orthorhombic Sb2Se3 in Pnma, Ti on Sb's site, on the 4c site with 5 Se neighbours at a mean 2.84 Å by r2SCAN+rVV10 (remark: this charge state isn't settled) -> minimum Ti–Se interatomic distance in charge state +1 2.34 Å, off-centre displacement of the Ti atom at charge +1 0.59 Å, minimum Ti–Se interatomic distance in charge state 0 2.40 Å, off-centre displacement of the Ti atom at charge 0 0.55 Å, minimum Ti–Se interatomic distance in charge state -2 2.55 Å, off-centre displacement of the Ti atom at charge -2 0.26 Å